* electron-induced dipolar dissociation of gaseous WCl(OH) into WCl⁺ and OH⁻: PBE0-D3(BJ)//ωB97X-D3(BJ) (remark: not checked against measurements; a ground state's spin is unsure) thermodynamic threshold energy at 0 K 11.13 eV
* the gas-phase dissociative electron attachment e⁻ + SiCl2(NiPr2) → SiCl2⁻ + NiPr2: PBE0-D3(BJ)//ωB97X-D3(BJ) (remark: not checked against measurements) thermodynamic threshold energy at 0 K 0.95 eV
* gas-phase dissociative ionization e⁻ + BH2(NEt2) → BH(NEt2)⁺ + H + 2 e⁻: PBE0-D3(BJ)//ωB97X-D3(BJ) (remark: not checked against measurements) thermodynamic threshold energy at 0 K 10.46 eV
* reaction Ru(OAc)3(g) + e⁻ → Ru(OAc)2⁻(g) + OAc(g): B2GP-PLYP-D3(BJ)//ωB97X-D3(BJ) (remark: not checked against measurements) thermodynamic threshold energy at 0 K 2.09 eV